First-principles data

formula & symmetry & system & method & remark & result \\
\hline
Mo$_5$Cr$_4$ & I4/mmm & - & PBEsol & - & N(E) within ~0.4 eV of E$_F$ 0.799 states/eV per atom; G$_H$ 124.8 GPa; aggregate Young's modulus Y (VRH) 324.8 GPa; elastic modulus C$_{11}$ 480.7 GPa; elastic modulus C$_{12}$ 167.3 GPa; elastic modulus C$_{13}$ 168.2 GPa \\
MoGeO$_4$ & I4$_1$md & - & HSE06 & - & N(E) within ~0.4 eV of E$_F$ 0.026 states/eV per atom; spin polarization P close to the Fermi level 100 %; max. atomic spin moment m$_s$ 1.280 μ_B \\
Ir12Co2Ru & I4/m & - & BEEF-vdW & - & N(E) within ~0.4 eV of E$_F$ 1.078 states/eV per atom; spin polarization P close to the Fermi level -4.01 %; max. atomic spin moment m$_s$ 1.404 μ_B \\
Ca$_2$Ir$_3$RhP$_4$ & C222 & substitutional As impurity at the P site (site 1 of 3), 1 out of 12 & HSE12s & - & N(E) within ~0.4 eV of E$_F$ 0.294 states/eV per atom \\
NbTe$_5$ & Cmcm & - & SCAN+rVV10 & - & N(E) within ~0.4 eV of E$_F$ 0.458 states/eV per atom \\
Ti$_{10}$Sn$_7$ & P$\bar{3}$1m & substitutional vanadium impurity at the Ti site (14-fold site), 1 out of 20 & optB88-vdW & - & N(E) within ~0.4 eV of E$_F$ 0.902 states/eV per atom \\
Pd$_2$Ag$_7$ & P$\bar{3}$1m & - & HSE06 & doubtful & N(E) within ~0.4 eV of E$_F$ 0.279 states/eV per atom \\
Co5Te6 & R-3 & - & SG4 & - & N(E) within ~0.4 eV of E$_F$ 0.830 states/eV per atom \\
TaPt$_3$Se$_8$ & P$\bar{3}$m1 & substitutional P impurity at the Se site (site 2 of 4), 1 out of 24 & HISS & - & N(E) within ~0.4 eV of E$_F$ 0.200 states/eV per atom \\
CaLa9Y2 & P4/mmm & neutral La vacancy (site 1 of 4), 24-atom cell & r2SCAN & - & N(E) within ~0.4 eV of E$_F$ 1.495 states/eV per atom \\
La$_3$RuTe & C2/m & - & vdW-DF2 & doubtful: the cells may differ in a second way, such as a distortion that only some of them made, so their differences needn't come from the stated change & N(E) within ~0.4 eV of E$_F$ 0.739 states/eV per atom \\
CuPS & Pnma & substitutional Se impurity at the P site, 1 out of 8 & r2SCAN+SOC & - & N(E) within ~0.4 eV of E$_F$ 0.157 states/eV per atom \\
Sc$_3$CoAu$_2$ & P4/mmm & - & r2SCAN & - & N(E) within ~0.4 eV of E$_F$ 0.601 states/eV per atom; spin polarization P close to the Fermi level 6.10 %; max. atomic spin moment m$_s$ 1.427 μ_B \\
Ti$_3$MoC$_3$N & R3m & - & HSE06 & - & N(E) within ~0.4 eV of E$_F$ 0.280 states/eV per atom \\
WPt$_6$Ni & P4/mmm & neutral vacant W site, supercell of 32 atoms & r2SCAN+rVV10 & - & N(E) within ~0.4 eV of E$_F$ 0.872 states/eV per atom; spin polarization P close to the Fermi level -22.70 %; net magnetic moment of the simulation cell (spin only) 6.853 μ_B; max. atomic spin moment m$_s$ 1.152 μ_B \\
Hf$_2$TiNbSi$_8$ & C222 & neutral Nb on the Hf site, supercell of 36 atoms & optPBE-vdW & - & N(E) within ~0.4 eV of E$_F$ 0.267 states/eV per atom \\